First-principles data

Formula  Space group  Case  Method  Remark  Lowest principal value of the defect elastic dipole, q = +3, Fermi energy at the valence-band maximum (expansion positive) [eV]  Middle principal elastic dipole moment at charge +3, Fermi level at VBM (sign convention: positive expands the crystal) [eV]  Largest principal value of the elastic dipole tensor in charge state +3 with the Fermi level at the VBM (positive for lattice expansion) [eV]
4H-silicon carbide  P6_3mc  H_i-V_C pair, in its lowest form at each charge  r2SCAN  not checked against measurements  -1.3  7.6  9.3